a-InGaZnO4, In atom (bonded to 5 O; 3.48 Å from the defect) at interstitial H (charge -1; as a hydroxyl; nearest metals Ga at 2.6 Å, Ga at 2.7 Å, In at 2.9 Å, Ga at 3.0 Å and Ga at 3.4 Å) by HSE06 on r2SCAN geometries (remark: such values missed their lab check, which had only other elements; a learned potential made the glass; metals trap two of the electrons, and in HSE06 such forms are almost never as stable as charge +1; includes a lasting rearrangement of the glass) → quadrupole coupling C_Q of ¹¹⁵In -154 MHz
non-crystalline In–Ga–Zn oxide with [In]:[Ga]:[Zn] = 3:1:1, In atom (bonded to 5 O; 2.75 Å from the defect) at interstitial H (charge +1; as a hydroxyl; nearest metals Zn at 2.3 Å, Zn at 2.5 Å, In at 2.6 Å, In at 2.8 Å and In at 2.8 Å) by HSE06 on r2SCAN geometries (remark: such values missed their lab check, which had only other elements; a learned potential made the glass; includes a lasting rearrangement of the glass) → quadrupole coupling C_Q of ¹¹⁵In 170 MHz
non-crystalline In–Ga–Zn oxide with [In]:[Ga]:[Zn] = 3:2:1, In atom (bonded to 6 O at 2.11 to 2.23 Å), defect-free, melt-quenched sample 5 by LAK on r2SCAN geometries (remark: such values missed their lab check, which had only other elements; a learned potential made the glass; the sign means little, as η is near 1) → quadrupole coupling C_Q of ¹¹⁵In 57 MHz
amorphous In-Zn oxide (In:Zn = 5:1), In atom (bonded to 6 O; 2.58 Å from the defect) at interstitial H (charge -1; as a hydroxyl; nearest metals Zn at 2.4 Å, In at 2.6 Å, In at 2.9 Å, In at 3.0 Å and In at 3.0 Å) by HSE06 on r2SCAN geometries (remark: such values missed their lab check, which had only other elements; a learned potential made the glass; the structure isn't a minimum in HSE06; it may ionize in a larger cell; metals trap two of the electrons, and in HSE06 such forms are almost never as stable as charge +1; includes a lasting rearrangement of the glass) → quadrupole coupling C_Q of ¹¹⁵In 199 MHz